Computed values

1. CN|Ge1Si1Ge2Si1|F at −3% strain with 8.3×10¹² electrons per cm²: DFT (r2SCAN) energy-gap Stark shift -81 meV, gate voltage V$_g$ -2.84 V, t$_{CET}$ 1.83 nm
2. cubic calcium metasilicate perovskite: DFT (r2SCAN) STH binding energy 0.22 eV, hole polaron level above the VBM 1.29 eV